DFT results

TiAuAl2 (P4/mmm) was studied in GGA-PBEsol, where its electronic density of states near the Fermi level (within about 0.4 eV) equals 0.475 states/eV per atom.
Within GGA-PBEsol, Ge substituting for Ga in MoMnGaC (P-3m1) (1 in 8) is found to have an electronic density of states near the Fermi level (within about 0.4 eV) of 0.515 states/eV per atom, a near-EF spin polarization of -26.46 %, a net spin magnetic moment per cell of 16.73 μ_B and a maximum atom-resolved spin moment of 2.005 μ_B.